{"compound": "ScWFe4", "space_group": "F-43m", "method": "r2SCAN meta-GGA", "Sc 3d partial density of states at the Fermi level per eV per Sc atom": 0.46, "W 5d partial density of states at the Fermi level per eV per W atom": 1.52, "Fe 3d partial density of states at the Fermi level per eV per Fe atom": 0.54}
{"compound": "InMg3N", "space_group": "No. 221", "method": "r2SCAN meta-GGA", "ε″ (interband, 3 eV)": 7.2, "ε″ (interband, 5 eV)": 9.2}
{"compound": "Cl6K3Tb", "space_group": "No. 14", "method": "r2SCAN+rVV10", "minimum Tb–Cl interatomic distance [Å]": 2.64, "minimum K–Cl interatomic distance [Å]": 3.02}
{"compound": "O5Rb2SiZr", "space_group": "No. 62", "method": "r2SCAN shifted to the HSE06 gap", "n (E ∥ a, λ = 589 nm)": 1.83, "refractive index at 589 nm for light polarized along b": 1.85, "nc(589 nm)": 1.83}
{"compound": "CuMo2O8Zn", "space_group": "No. 1", "method": "r2SCAN+U", "mean Bader atomic volume of copper [Å^3]": 9.1, "mean Bader atomic volume of zinc [Å^3]": 9.7, "mean Bader atomic volume of molybdenum [Å^3]": 11.0, "mean Bader atomic volume of oxygen [Å^3]": 16.2}
{"compound": "Ir2MnNb", "space_group": "No. 123", "method": "r2SCAN meta-GGA", "remark": "metallic, and in good metals electrons carry most of the heat", "Pugh ratio (K/G)": 2.12, "longitudinal wave speed cL [km/s]": 4.96, "speed of sound (transverse waves) [km/s]": 2.67, "mean sound speed [km/s]": 2.98, "θ_Debye [K]": 361, "amorphous limit of the lattice thermal conductivity [W/mK]": 0.95}
{"compound": "F6MoRbSn", "space_group": "No. 74", "method": "r2SCAN+U", "E(VB) − E(VB−1) in the spin channel of the valence-band maximum [eV]": 0.18}
{"compound": "CaAlF5", "space_group": "Immm", "method": "r2SCAN meta-GGA", "mean Bader effective charge QB of Ca [e]": 1.72, "mean Bader effective charge QB of Al [e]": 2.65, "mean Bader effective charge QB of F [e]": -0.87}
{"compound": "LaGaN", "space_group": "Cmcm", "method": "HSE06 hybrid DFT", "theoretical bandgap energy [eV]": 0.00}
{"compound": "AgSnSr", "space_group": "No. 62", "method": "r2SCAN meta-GGA", "density of electronic states at εF [per eV per atom]": 0.54}
{"compound": "Hf3Ir2PdAl3", "space_group": "P-62m", "method": "r2SCAN meta-GGA", "real relative permittivity (n² − k²) at 633 nm": 5.0, "ε2 at 633 nm": 25}
{"compound": "Fr2S4Sn", "space_group": "No. 12", "method": "r2SCAN+rVV10", "mean Bader effective charge QB of Fr [e]": 0.83, "mean Bader effective charge QB of Sn [e]": 1.52, "mean Bader effective charge QB of S [e]": -0.80}
{"compound": "AgK2O26S8", "space_group": "No. 2", "method": "r2SCAN meta-GGA", "minimum S–O interatomic distance [Å]": 1.42, "minimum Ag–O interatomic distance [Å]": 2.14, "minimum K–O interatomic distance [Å]": 2.77}
{"compound": "In3La3Ru2", "space_group": "No. 12", "method": "r2SCAN meta-GGA", "B0 [GPa]": 67}
{"compound": "BiF8NaZn2", "space_group": "No. 65", "method": "r2SCAN with spin–orbit coupling", "magnitude of the valence-band spin splitting [meV]": 0.00, "spin-splitting parameter α of the valence band [eV Å]": 0.00, "conduction band spin-splitting energy [meV]": 0.00, "CB spin-splitting coefficient α [eV Å]": 0.00}
{"compound": "Sb4TaV", "space_group": "No. 8", "method": "r2SCAN meta-GGA", "ρλ along the worst axis [×10⁻¹⁶ Ω m²]": 139}
{"compound": "BiIrSe", "space_group": "P213", "method": "r2SCAN meta-GGA", "slope of Eg versus pressure [meV/GPa]": 17.6, "theoretical V(dE_g/dV) [eV]": -2.26, "theoretical change in the smallest direct energy gap per unit volumetric strain [eV]": -1.27, "bulk modulus −V(∂P/∂V) [GPa]": 128}
{"compound": "C12H16Cd5Cl2N28O2", "space_group": "No. 2", "method": "r2SCAN+rVV10", "cadmium 4d occupation number per atom": 10, "mean energy of the filled cadmium 4d states measured from the valence band edge [eV]": -6.80, "carbon 2p occupation number per atom": 2.7, "mean energy of the filled carbon 2p states measured from the valence band edge [eV]": -5.39, "oxygen 2p occupation number per atom": 4.5, "mean energy of the filled oxygen 2p states measured from the valence band edge [eV]": -4.00}
{"compound": "CoRuSe2", "space_group": "No. 115", "method": "r2SCAN+rVV10", "real relative permittivity (n² − k²) at 633 nm": 3.4, "ε2 at 633 nm": 16}
{"compound": "K4Na2TeO6", "space_group": "P21/c", "method": "r2SCAN meta-GGA", "oxygen 2p occupation number per atom": 5.2, "mean energy of the filled oxygen 2p states measured from the valence band edge [eV]": -1.41}
{"compound": "IrPd2Te2", "space_group": "No. 72", "method": "r2SCAN meta-GGA", "absorption cross section per particle volume (C_abs/V) for a small sphere immersed in water, 400 to 700 nm [μm²/μm³]": 16, "absorption cross section per particle volume (C_abs/V) for a small sphere immersed in water, 700 to 1350 nm [μm²/μm³]": 5.1}
{"compound": "RuRh2Al3", "space_group": "P4/mmm", "method": "r2SCAN meta-GGA", "reflectance at 450 nm [%]": 42, "reflectance at 550 nm [%]": 45, "reflectance at 633 nm [%]": 46, "reflectance at 650 nm [%]": 47}
{"compound": "AuMg5", "space_group": "No. 189", "method": "r2SCAN meta-GGA", "reflectance at 450 nm [%]": 84, "reflectance at 550 nm [%]": 83, "reflectance at 633 nm [%]": 82, "reflectance at 650 nm [%]": 82}
{"compound": "Cl6Li2Ti", "space_group": "No. 148", "method": "r2SCAN with spin–orbit coupling", "r2SCAN gap with SOC [eV]": 2.39}